## gaseous [ZnMe(OMe)]2
PBE0-D3(BJ) results
r(Zn-C) between the central atom and the ligand: 1.931 angstrom
r(Zn-O) between the central atom and the ligand: 1.943 angstrom
partial charge on the central Zn from IAO population analysis: 1.33 e
central-atom Zn charge from Bader charge analysis: 1.06 e
through-space distance between the two central atoms: 2.975 angstrom

## gaseous ZnMe(SiMe3)
PBE0-D3(BJ) results
r(Zn-C) between the central atom and the ligand: 1.945 angstrom
r(Zn-Si) between the central atom and the ligand: 2.372 angstrom
partial charge on the central Zn from IAO population analysis: 1.02 e
central-atom Zn charge from Bader charge analysis: 0.49 e

## gaseous ZnMe2(NMe3), name: dimethyl(trimethylamine)zinc
ωB97X-D3(BJ) results
r(Zn-C) (center to ligand): 1.974 angstrom
Zn–N interatomic distance: 2.306 angstrom
C–Zn–C valence angle: 157 deg
angle between the Zn–C and Zn–N bonds: 102 deg

## gaseous ZnMe(CH2SiMe3), name: methyl(trimethylsilylmethyl)zinc
ωB97X-D3(BJ) results
r(Zn-C) (center to ligand): 1.943 angstrom
C–Zn–C valence angle: 178 deg

## gaseous ZnMe(NHiPr)
PBE0-D3(BJ) results
r(Zn-C) between the central atom and the ligand: 1.911 angstrom
r(Zn-N) between the central atom and the ligand: 1.806 angstrom
partial charge on the central Zn from IAO population analysis: 1.25 e
central-atom Zn charge from Bader charge analysis: 0.93 e

## gaseous ZnEtBr⁻, doublet, anion of: bromo(ethyl)zinc
ωB97X-D3(BJ) results
r(Zn-C) (center to ligand): 2.045 angstrom
Zn–Br interatomic distance: 2.477 angstrom
angle between the Zn–Br and Zn–C bonds: 114 deg

## gaseous ZnEt2(NCMe), name: (acetonitrile)diethylzinc
ωB97X-D3(BJ) results
r(Zn-C) (center to ligand): 1.969 angstrom
Zn–N interatomic distance: 2.490 angstrom
C–Zn–C valence angle: 167 deg
smallest angle between Zn–C and Zn–N bonds at the same Zn atom: 96 deg
maximum C–Zn–N valence angle: 97 deg

## gaseous ZnEt2(thf), thf: tetrahydrofuran
PBE0-D3(BJ) results
r(Zn-C) between the central atom and the ligand: 1.954 angstrom
r(Zn-O) between the central atom and the ligand: 2.436 angstrom
partial charge on the central Zn from IAO population analysis: 1.19 e
central-atom Zn charge from Bader charge analysis: 0.85 e

## Zn(C₂H₅)₂ + HCOOH → Zn(C₂H₅)(HCOO) + C₂H₆ TS (protolysis, gas phase), on the singlet potential energy surface
ωB97X-D3(BJ) results
Zn···C separation in the bond undergoing cleavage: 2.12 angstrom
Mayer bond order of the breaking Zn–C bond: 0.63
H···O separation in the bond undergoing cleavage: 1.19 angstrom
Mayer bond order of the breaking H–O bond: 0.53
d(Zn–O) of the forming bond: 2.06 angstrom
forming-bond Zn-O Mayer BO: 0.42

## ligand-exchange pathway from RhCl₃ + Zn(C₂H₅)₂ to Rh(C₂H₅)Cl₂ + Zn(C₂H₅)Cl in the gas phase
ωB97X-D3(BJ) results
R_Zn–C (reacting bond in reactant 2): 1.96 angstrom
Zn–C Mayer bond order in the second reactant (reacting bond): 0.97
Hirshfeld charge of the zinc atom in the second reactant: 0.48 e

## gaseous ZnMe2(PMe3), name: dimethyl(trimethylphosphine)zinc
ωB97X-D3(BJ) results
r(Zn-C) (center to ligand): 1.976 angstrom
Zn–P interatomic distance: 2.580 angstrom
C–Zn–C valence angle: 157 deg
smallest angle between Zn–C and Zn–P bonds at the same Zn atom: 98 deg
maximum C–Zn–P valence angle: 106 deg

## gaseous ZnPh2⁻, doublet, anion of: diphenylzinc
ωB97X-D3(BJ) results
remark: the ion is at best metastable
r(Zn-C) (center to ligand): 2.040 angstrom
C–Zn–C valence angle: 119 deg

## gaseous ZnEt(NHMe)⁻, doublet, anion of: ethyl(methylamido)zinc
ωB97X-D3(BJ) results
remark: the ion is at best metastable
r(Zn-C) (center to ligand): 2.034 angstrom
Zn–N interatomic distance: 1.908 angstrom
angle between the Zn–C and Zn–N bonds: 126 deg

## gaseous Zn(vinyl)2⁻, doublet, anion of: divinylzinc
ωB97X-D3(BJ) results
remark: the ion is at best metastable
r(Zn-C) (center to ligand): 2.022 angstrom
C–Zn–C valence angle: 126 deg